[HSE06 hybrid DFT] Nb3Si5C8 in P3m1, at 8 GPa: mean density of states in a window of roughly ±0.4 eV centred on EF = 0.251 states/eV per atom
[optB86b-vdW] V6ON5 in I4/mmm: mean density of states in a window of roughly ±0.4 eV centred on EF = 0.755 states/eV per atom
[GGA-PBEsol] La2CuP2O in #12, -1.5% biaxial strain parallel to (001), zero out-of-plane strain: mean density of states in a window of roughly ±0.4 eV centred on EF = 0.136 states/eV per atom, strain energy Es = 7.638 meV per atom, average of the two in-plane principal stresses (tension taken as positive) = -4.189 GPa
[optB86b-vdW] WRu6Si5 in #65: mean density of states in a window of roughly ±0.4 eV centred on EF = 0.673 states/eV per atom
[SOGGA11] Rh4CuNiAl6 in #12: mean density of states in a window of roughly ±0.4 eV centred on EF = 0.411 states/eV per atom
[vdW-DF-cx] ZrNbAg12Sb2 in #139, in the ZrNbPd12Sb2 lattice: mean density of states in a window of roughly ±0.4 eV centred on EF = 0.621 states/eV per atom
[r2SCAN+rVV10] Pb5Si8C in #160, in the Sn5Si8C lattice: mean density of states in a window of roughly ±0.4 eV centred on EF = 0.265 states/eV per atom
[GGA-PBEsol] Cu2Co2Al7 in #12: mean density of states in a window of roughly ±0.4 eV centred on EF = 0.350 states/eV per atom
[WC] TaNbZn4Tl2 in #123: mean density of states in a window of roughly ±0.4 eV centred on EF = 0.316 states/eV per atom
[r2SCAN meta-GGA] Cu2HgPbS3Se in #1, P1 ordering, 67% unlike pairs: mean density of states in a window of roughly ±0.4 eV centred on EF = 0.404 states/eV per atom, energy relative to the Cm ordering = -8.420 meV per atom
[v2-sregTM] Mg4LaZn in #51: mean density of states in a window of roughly ±0.4 eV centred on EF = 0.536 states/eV per atom
[AM05] HfTi2PdNi3P4 in #6, -1% isotropic strain within the (001) plane: mean density of states in a window of roughly ±0.4 eV centred on EF = 0.377 states/eV per atom
[r2SCAN meta-GGA] Ta11W in Cmmm: mean density of states in a window of roughly ±0.4 eV centred on EF = 1.168 states/eV per atom
[TASK] YMn2C2 in #139, FM spin arrangement: mean density of states in a window of roughly ±0.4 eV centred on EF = 0.492 states/eV per atom, spin polarization around the Fermi energy = -48.26 %, largest local magnetic moment (spin contribution) = 1.566 μB
[DFT-LDA] Pt2NiPdTe8 in P-1: mean density of states in a window of roughly ±0.4 eV centred on EF = 0.461 states/eV per atom
[TM] Pt2Zn4GaSi in P-6: mean density of states in a window of roughly ±0.4 eV centred on EF = 0.161 states/eV per atom